First-principles data

Compound, Space group, Functional, B0 [GPa]
Ag1 Cu2 In2 Ni1, P3m1, PBEsol, 123
Ni2 Y1 Zn4, P4_2/mnm, PBEsol, 120
HfW3N2, P4mm, HSE06, 328
Cd2Ge2PAs3, C2, r2SCAN, 65